Q: What does LDA give for perovskite BaZrO3 with 2 Sc for Zr and 1 O vacancy in 8 formula units (lowest arrangement found, stress-free, space group Amm2, pseudocubic axes a ≤ b ≤ c) (remark: the same calculation in r2SCAN+rVV10 missed its lab check; functionals disagree on whether it's polar; the cell is polar, so this may be a frozen ferroelectric's response)?
A: The ω_soft (E ∥ a) is 124 cm⁻¹, the wavenumber of the soft transverse optical phonon polarised along b is 124 cm⁻¹, the c-axis soft-mode frequency is 104 cm⁻¹, the a-axis soft-mode contribution normalized to the a-axis ionic dielectric constant is 0.15, the relative contribution of the soft mode to the lattice dielectric constant along b is 0.15 and the relative contribution of the soft mode to the lattice dielectric constant along c is 0.44.

Task: estimate the r2SCAN on HSE06 geometries result for Nb on Hf's site next to S on O's site in monoclinic HfO2 [P21/c] (charge 0, spin 1/2, on the O site with 3 Hf at a mean 2.08 Å, about C1 symmetry, nucleus: Nb with 6 O at 2.09 to 2.23 Å and 1 S at 2.31 Å, part of the defect and with the most spin) (remark: transition-metal guests' couplings missed their lab check; much of the isotropic part may be the PAW potential's error; the PAW potential put a test molecule's isotropic part far off; the orbital term is left out, and may be large; in a test radical the isotropic part was over 25% off the all-electron value).
Answer: isotropic HFCC of niobium-93 -232 MHz

Q: What does LDA give for antipolar orthorhombic (Pbca) Hf0.5Zr0.5O2 with Sc on 12.5% of the cation sites and compensating vacancies on 3.12% of the O sites (clamped to the polar phase's (111) plane at -2% biaxial strain, in its own lowest orientation, one quasi-random Hf14Zr14Sc4O62 cell) (remark: not checked against measurements)?
A: The shortest axis of the pseudocubic unit cell is 4.932 Å, the length of the middle pseudocubic axis is 5.008 Å and the longest pseudocubic lattice parameter is 5.123 Å.

Q: What does ωB97X-D3(BJ) give for the transition state of the gas-phase protolysis Co(EtCp)2 + HI → Co(EtCp)I + EtCpH (quartet path; EtCpH: 1-ethylcyclopentadiene)?
A: The length of the forming H–C bond is 1.80 Å and the Mayer bond order of the incipient H···C bond is 0.14.

Q: What does PBEsol on r2SCAN geometries give for Y on Ti's site in TiSi2 [Fddd] (rich limits set by the pure elements or spontaneous vacancies, ignoring other compounds) (remark: not checked against measurements)?
A: The Y impurity formation energy in the Ti-rich limit, referenced to bulk Y is 2.17 eV and the Y impurity formation energy in the Si-rich limit, referenced to bulk Y is 0.16 eV.

Task: estimate the r2SCAN-D4//ωB97X-D3(BJ) result for the protonolysis reaction Ta(CH3O)I4(g) + CH3OH(g) → Ta(CH3O)2I3(g) + HI(g) (remark: the same calculation in ωB97M-V missed its lab check on transition metals' reaction enthalpies).
Answer: reaction enthalpy ΔHr (298 K) -56.3 kJ/mol

Q: What does PBEsol give for the band of the O-H stretch of hydrogen-bonded OH bonded to two Al (the higher in wavenumber of 2 such; one mode per cell) at the reacting site before the step O-SiMe3* + TiCl4 → O-TiCl3* + SiMe3Cl (earlier: SiMe3(NMe2) binds at O-H and loses NMe2 as HNMe2) on hydroxylated α-Al2O3(0001), with 15.3 bridging OH per nm² (1.4 nm² cell) (remark: not checked against measurements)?
A: The IR intensity per cell with the field normal to the surface is 130 km/mol.

Q: What does RPBE//rev-vdW-DF2 give for the reaction AlH(CH3)2* → AlH(CH3)* + CH3* on Al/Ir-terminated IrAl(110) precovered with 9.8 F per nm² (surface cell area 1.02 nm²) (remark: the layer has a lower arrangement that the search missed; the saddle has no imaginary mode on a rigid slab; the surface itself rearranges; the layer rearranges into a higher form than its reference, and a lower one may exist; the search may have missed a lower arrangement of the layer; may include a further rebuilding of the surface)?
A: The transition-state energy relative to the gas-phase reactant is -2.72 eV.

Task: estimate the r2SCAN result for a Zn atom (neighbours O at 1.93, 1.96 and 2.03 Å; H at 1.60 Å; nearest metal Zn at 2.91 Å; 1.6 Å from the defect) at an O vacancy holding two H (charge 0; as two H on metals; the missing O was bonded to 4 Zn; nearest metals Zn at 1.6 Å, Zn at 1.8 Å, Zn at 2.3 Å, Zn at 2.6 Å and Zn at 3.4 Å) in amorphous ternary oxide containing gallium and zinc in a mole ratio of 1 to 2 (remark: not checked against measurements; a learned potential made the glass; with the core hole its sign may differ).
Answer: initial-state Zn 1s binding energy relative to the average for zinc in the defect-free film 0.51 eV and initial-state chemical shift of the Zn 1s XPS binding energy from the same atom's defect-free value 0.60 eV

Task: estimate the LAK ΔSCF on r2SCAN geometries result for a Zn atom (neighbours O at 1.93, 1.93, 2.05 and 2.25 Å; nearest metal Ga at 3.03 Å; 3.75 Å from the defect) at interstitial H (charge +1; as a hydroxyl; nearest metals Ga at 2.5 Å, Ga at 2.6 Å, Ga at 2.7 Å, Zn at 2.9 Å and Ga at 2.9 Å) in amorphous Ga-Zn oxide (Ga:Zn = 2:1) (remark: not checked against measurements; a learned potential made the glass; includes a lasting rearrangement of the glass; without the cell's charged background, about 0.2 eV higher per unit of positive charge).
Answer: zinc 2p core-level binding energy minus its mean value in the film without defects 0.34 eV

Task: estimate the HSE06 result for F on O's site next to Mg on Zr's site in monoclinic ZrO2 [P21/c] (charge 0, spin 1/2, on the O site with 3 Zr at a mean 2.09 Å, about C1 symmetry, nucleus: O with 1 Mg at 2.18 Å and 2 Zr at 2.20 to 2.25 Å, with the most spin) (remark: this charge is never the stable one).
Answer: p-projected spin magnetization within the atom's PAW sphere 0.690 electrons

Q: What does PBEsol give for a (001) SrTiO3/SrHfO3 perovskite SL (repeating sequence of 2 then 2 cation planes, unstressed cell) (remark: not checked against measurements)?
A: The total energy relative to the perovskite end members (0.5 SrTiO3 + 0.5 SrHfO3) is 49.9 meV per formula unit.

Q: What does rev-vdW-DF2 give for CH2CCHC on the Al/Cu-terminated (101) facet of the θ phase of CuAl2?
A: The shortest C–Al bond length between adsorbate and surface is 1.99 Å, the shortest C–Cu bond length between adsorbate and surface is 2.13 Å, the max. C-C bond length (adsorbate) is 1.44 Å and the d_max(C-H) within the adsorbate is 1.11 Å.

Task: estimate the PBEsol on HSE06 geometries result for a nearest-neighbor C_B–C_B pair in hexagonal BN (at the measured lattice, charge +1, spin 1/2, about C2v symmetry, nucleus: B with 3 N at 1.43 to 1.47 Å, 2.51 Å from the atom with the most spin, mean of 2 alike).
Answer: isotropic hyperfine parameter a for ¹¹B -0.59 MHz, ¹¹B anisotropic hyperfine constant b (A∥ = a + 2b) -1.02 MHz, ¹¹B quadrupolar coupling constant CQ 3.21 MHz and local spin population from Voronoi analysis 0.022 electrons

Q: What does r2SCAN give for an O atom (bonded to 1 Ga and 2 Zn; 2.86 Å from the defect) at interstitial H (charge -1; as H on metal; nearest metals In at 1.8 Å, Zn at 2.1 Å, Ga at 2.7 Å, Zn at 3.1 Å and Ga at 3.5 Å) in a-In–Ga–Zn–O with cation ratio In:Ga:Zn = 3:2:1 (remark: not checked against measurements; a learned potential made the glass; usually not the lowest form at this charge; without the cell's charged background, about 0.2 eV higher per unit of positive charge; with the core hole its sign may differ)?
A: The initial-state O 1s binding energy relative to the average for oxygen in the defect-free film is -0.49 eV and the initial-state chemical shift of the O 1s XPS binding energy from the same atom's defect-free value is -0.03 eV.

Q: What does B3LYP-D4/C-PCM with no outer waters give for [TeO3]2- (solvent: water) (trigonal pyramid, spin singlet)?
A: The vibrational ZPE is 16.4 kJ/mol, the harmonic vibrational frequency for symmetric stretching of the bonds to tellurium is 694 cm⁻¹ and the CN of Te is 3.